First-principles data

[vdW-DF] ScLuSiGeO7 (space group P1, triclinic) (remark: doubtful: it includes the strain energy of another functional's geometry): energy of mixing from LuScSi2O7 and LuScGe2O7 in the C2 structure = 9.260 meV/atom